Simulation summary

crystal  space group  theory  remark  net magnetization [Bohr magnetons per atom]
Ir2WO7  Pc  r2SCAN+rVV10  the magnetic order is undecided  0.0